Calculated properties

PBEsol predicts that Sc5Ag4Al(110) surface in P4/mmm, No. 123 (9.6 Å thick film) has a density of states within about 0.2 eV of the Fermi level of 1.025 states/eV per atom.